Simulation summary

V2Nb2C3 (C2/m), selenium dissolved at low concentration
functional: r²SCAN
solution enthalpy ΔH_sol of selenium: 2.37 eV
solution energy of Se at the solubility limit: 4.16 eV
volume change per Se solute atom: 9.6 Å3

B20 NiSi (P213), dilute Se solute
functional: r²SCAN
solution enthalpy ΔH_sol of selenium: 2.13 eV
solution energy of Se at the solubility limit: 2.82 eV
volume change per Se solute atom: 8.0 Å3